{"formula": "In3Ga2N2Sb3", "sg": "C2", "xc": "r²SCAN", "mean distance from the N site to its 4 nearest neighbours [Å]": 2.167}
{"formula": "monoclinic InGaNAs", "sg": "No. 6", "xc": "r²SCAN", "mean distance from the N site to its 4 nearest neighbours [Å]": 2.169}
{"formula": "GaAl7N2As6", "sg": "Pm", "xc": "r²SCAN", "mean distance from the N site to its 4 nearest neighbours [Å]": 2.085}
{"formula": "monoclinic In5N3As2", "sg": "No. 5", "xc": "r²SCAN", "mean distance from the N site to its 4 nearest neighbours [Å]": 2.204}